a Pca2_1 HfO2 (111) slab in vacuum (5 cation layers) (polar axis c, with 2 H2O taken up on each face per 45 Å² cell) was studied in one-shot HSE06 on r²SCAN+rVV10 orbitals and geometries (remark: this method missed its lab check; sensitive to the arrangement of H; the k-mesh can miss a band edge), where its bulk-referenced ionization potential of the positively polarized surface equals 7.17 eV and its ionization energy (IE) from the bulk VBM at the face with negative polarization charge equals 8.81 eV. Within r²SCAN+rVV10, a substrate-free Hf0.5Zr0.5O2 film 6 cation layers thick, cut parallel to the (001) plane of the tetragonal P42/nmc crystal (indexed on a 3.6 × 3.6 × 5.2 Å cell, Hf and Zr in alternate planes, 2×1 cell, bare) (remark: not checked against measurements; it may have no barrier to the lower form; only metastable; the k-mesh can miss a band edge) is found to have an E_vac − E_VBM averaged over both surfaces of 7.61 eV, a mean of the top- and bottom-surface EAs of 3.54 eV and a calculated band gap E_g (counting any surface states) of 4.07 eV. a substrate-free ZrO2 film 3 cation layers thick, cut parallel to the (101) plane of the monoclinic P21/c crystal (bare) was studied in one-shot HSE06 on r²SCAN+rVV10 orbitals and geometries (remark: not checked against measurements; it may have no barrier to the lower form; only metastable; the k-mesh can miss a band edge), where its E_vac − E_VBM averaged over both surfaces equals 7.69 eV, its mean of the top- and bottom-surface EAs equals 2.58 eV and its calculated band gap E_g (counting any surface states) equals 5.10 eV.